{"compound": "inverse perovskite InLa3O", "system": "V(O)⁰ center, 40-site supercell", "method": "r2SCAN", "density of states N(E) averaged over approximately EF ± 0.4 eV [states/eV per atom]": 0.735}